At the PBEsol on HSE06 geometries level, Mg_Hf in HfO2 in No. 29 (-1 charge state, S = 1/2, symmetry close to C1) (remark: this charge is never the stable one; the electron may be partly the host's own) shows a total net spin on hafnium atoms of -0.03 electrons, a total net spin on magnesium atoms of 0.00 electrons and a total net spin on oxygen atoms of 1.03 electrons.